DFT results

CrF2 [#14]
functional: r²SCAN+U
elastic constant (C44): 68.0 GPa
elastic constant (C55): 22.6 GPa
elastic constant (C66): 22.9 GPa
elastic constant (C15): -8.8 GPa
elastic constant (C25): 0.5 GPa
elastic constant (C35): -20.3 GPa

Rh2TaSn [I4/mmm]
functional: r2SCAN
elastic constant (C11): 275 GPa
elastic constant (C12): 184 GPa
elastic constant (C13): 194 GPa
elastic constant (C33): 319 GPa
elastic constant (C44): 79.0 GPa
elastic constant (C66): 97.1 GPa

AuFSn [#5]
functional: r2SCAN
elastic constant (C46): -1.4 GPa

Nb6Mo5Al [Immm]
functional: r2SCAN
elastic constant (C44): 69.1 GPa
elastic constant (C55): 94.5 GPa
elastic constant (C66): 68.0 GPa

MgN6Sc3Zr2 [#12]
functional: r2SCAN
elastic constant (C46): 2.0 GPa

Ba2S4Zr [#139]
functional: r²SCAN+rVV10
elastic constant (C11): 131 GPa
elastic constant (C12): 25.2 GPa
elastic constant (C13): 32.5 GPa
elastic constant (C33): 120 GPa
elastic constant (C44): 23.1 GPa
elastic constant (C66): 26.5 GPa

CrOTe2Y [#12]
functional: r2SCAN
elastic constant (C46): 5.1 GPa

Au4GaSn5 [#71]
functional: r2SCAN
elastic constant (C11): 89.5 GPa
elastic constant (C12): 55.0 GPa
elastic constant (C13): 54.4 GPa
elastic constant (C22): 77.4 GPa
elastic constant (C23): 58.3 GPa
elastic constant (C33): 112 GPa

Co4InTi5 [#123]
functional: r2SCAN
elastic constant (C11): 245 GPa
elastic constant (C12): 64.5 GPa
elastic constant (C13): 109 GPa
elastic constant (C33): 185 GPa
elastic constant (C44): 79.8 GPa
elastic constant (C66): 78.6 GPa

AlKTe2 [#140]
functional: r²SCAN+rVV10
elastic constant (C11): 38.0 GPa
elastic constant (C12): 15.1 GPa
elastic constant (C13): 10.8 GPa
elastic constant (C33): 69.2 GPa
elastic constant (C44): 16.2 GPa
elastic constant (C66): 14.1 GPa

Au3BaCa [#63]
functional: r2SCAN
elastic constant (C11): 56.4 GPa
elastic constant (C12): 34.2 GPa
elastic constant (C13): 37.8 GPa
elastic constant (C22): 92.3 GPa
elastic constant (C23): 55.5 GPa
elastic constant (C33): 83.3 GPa

IrPt3 [#129]
functional: r2SCAN
elastic constant (C11): 462 GPa
elastic constant (C12): 197 GPa
elastic constant (C13): 237 GPa
elastic constant (C33): 387 GPa
elastic constant (C44): 76.2 GPa
elastic constant (C66): 77.3 GPa

Pd2GeAs [Pmc21]
functional: r2SCAN
elastic constant (C44): 66.4 GPa
elastic constant (C55): 52.7 GPa
elastic constant (C66): 24.0 GPa

Ba3O9ScTa2 [#164]
functional: r2SCAN
elastic constant (C11): 298 GPa
elastic constant (C12): 102 GPa
elastic constant (C13): 109 GPa
elastic constant (C33): 294 GPa
elastic constant (C44): 104 GPa
elastic constant (C14): -8.9 GPa

BrHg3ITe2 [#12]
functional: r²SCAN+rVV10
elastic constant (C46): 0.3 GPa

Er3Ge13Ru4 [#223]
functional: r2SCAN
elastic constant (C11): 215 GPa
elastic constant (C12): 75.8 GPa
elastic constant (C44): 56.1 GPa